Computed values

compound	symmetry	system	method	result
CGe$_8$Si$_7$	#8	at p = 4 GPa	MS2	density of states within about 0.4 eV of the Fermi energy 0.051 states/eV per atom
ordered ScTa$_{0.5}$Nb$_{0.5}$N$_2$	#156	at p = 10 GPa	GGA-PBE	density of states within about 0.4 eV of the Fermi energy 0.117 states/eV per atom
ordered AsGa$_{0.75}$Al$_{0.25}$N$_2$	#156	-	GGA-PBEsol	density of states within about 0.4 eV of the Fermi energy 0.248 states/eV per atom
Fe8CoNi3	P-3m1	-	GGA-PBEsol	density of states within about 0.4 eV of the Fermi energy 1.315 states/eV per atom; spin polarization around the Fermi energy -14.63 %; maximum spin magnetic moment on a single atom 2.405 μ_B